| crystal | system | method | mean length of the As atom's bonds to the host (in the top atomic layer (a site that bears an adatom)) [Å] | mean length of the As atom's bonds to the host (in the top atomic layer (a threefold site)) [Å] | mean length of the As atom's bonds to the host (in the third atomic layer) [Å] | mean length of the As atom's bonds to the host (in the fifth atomic layer) [Å] |
|---|---|---|---|---|---|---|
| clean GaN(0001̄) surface with gallium adatoms in a (2×2) arrangement | neutral As atom on N's site, 1.05 nm² cell | r²SCAN+rVV10 | 2.46 | 2.36 | 2.34 | 2.26 |